low quartz (SiO2), arsenic substitutional on silicon neighboring a zirconium substitutional on silicon, total spin moment of 1 μB in the 0 charge state and 0 μB in the -1 charge state
functional: HSE
remark: one charge is never the lowest (negative U); such barriers missed their lab check, and real ones can be far lower
classical capture barrier from the configuration-coordinate curves (electron capture at charge 0): 0.58 eV
Marcus capture barrier (electron capture at charge 0): 0.63 eV
Marcus capture barrier (hole capture at charge -1): 0.41 eV